Computed values

With HSE06+D3(BJ), we obtain for PdSnS₄ (space group #2) a theoretical band gap of 0.99 eV.
With HSE12s, we obtain for Sc₆GeS₅ (010) (space group #12) (thickness t = 11.0 Å) a theoretical band gap of 0.00 eV.
With HSE03, we obtain for BeCdO₂ (110) (space group #122) (thickness t = 8.2 Å) a theoretical band gap of 2.87 eV.
With GAM, we obtain for Be₂Ge₂PSbAs₂ (space group #5) a theoretical band gap of 0.57 eV.
With HISS, we obtain for PtZnAg₇ (space group #44) a theoretical band gap of 0.00 eV.
With HSE06, we obtain for Ag₈P (110) (space group #139) (thickness t = 12.1 Å) a theoretical band gap of 0.00 eV.
Calculations on a (100)-cut slab of Sc₂Zn₂Sn (thickness ≈ 10 Å, indices referred to the ordered cell, Lu substituted for the outermost Sc) with HSE06 yield a theoretical band gap of 0.00 eV.
Calculations on the (11-20) surface of Ca4MgTe5 (space group R-3m) (6.6 Å film) with HSE06 yield a theoretical band gap of 1.59 eV.
With HSE06, we obtain for Ti₄InSiC₂ (space group #187) a theoretical band gap of 0.00 eV.
Calculations on Na₆CdGe₂ (010) (space group #12) (thickness t = 5.2 Å) with PBEsol yield a theoretical band gap of 0.00 eV.
With LC-ωPBE+SOC, we obtain for InAl₃Te₂S₂ (space group #8) a theoretical band gap of 4.27 eV.
With HSE12s, we obtain for the (001) surface of Y2Ta2C3 (space group C2/m) (5.4 Å film) a theoretical band gap of 0.00 eV.